Calculated properties

* orthorhombic Ca₂MgPd₂(100) slab [Immm], 4.3 Å thin film: SevenNet-l3i5 (machine-learned potential) surface energy 0.60 J/m2